HSE06 run on NiVO4 (C2/c) finished: calculated E_g = 2.19 eV
HSE06 run on Ag3F8 (P2_1/c) finished: calculated E_g = 2.37 eV
r²SCAN+U run on SrMoF6 (C2/m) (remark: the magnetic order is undecided) finished: net spin moment = 0.00 μB/atom
the RPA on the spins' coupling (on r²SCAN+U's orbitals) run on GaMoF6 (R-3) (remark: too small to rank the orders) finished: E_AFM − E_FM (RPA) = -1 meV per magnetic atom